Computed values

rhombohedral Bi₂S₂Se in R3̄m, no. 166 by HSE06+D3 → calculated lowest direct bandgap 1.537 eV
orthorhombic Na₂AgBi in Cmcm, no. 63 by GW (G0W0@r2SCAN) → calculated lowest direct bandgap 0.958 eV